Simulation summary

formula; symmetry; theory; result
LiInSeS; Pmm2; r2SCAN; conduction-band effective mass 0.23 mₑ
CsCuMgS2; I-4m2; r2SCAN; "electronic contribution to the dielectric constant 4.52; frequency of the lowest-lying optical mode 60 cm⁻¹; maximum zone-center phonon frequency with LO-TO splitting 391 cm⁻¹; Cu vibrational wavenumber (in phase with its own images) 97 cm⁻¹"
GaAsH2Br2; C2221, no. 20; HSE06; theoretical energy band gap 3.93 eV
Lu8YNi; P-6m2, no. 187; a learned potential, on a structure that the potential relaxed and DFT didn't; "MLIP-relaxed volume (no DFT relaxation) 27.66 Å³ per atom; E_f (MLIP energy and geometry, not DFT-relaxed) -0.026 eV per atom; MLP-predicted formation energy with respect to competing phases for a structure relaxed by the MLP only, without DFT 82 meV/atom"
Mg3Al2O6; C2/m, no. 12; r2SCAN; conduction-band effective mass 0.39 mₑ
CaMgGe2O6; R3, no. 146; DD-r²SCANH with spin-orbit coupling; DD-r²SCANH direct–fundamental gap difference Eg,dir − Eg 0.24 eV
Rh2Ge3Te3; R-3, no. 148; r²SCAN+rVV10; E_form -0.39 eV per atom
Ca2Pb5Sb; P4/mmm, no. 123; r2SCAN; E_form -0.41 eV per atom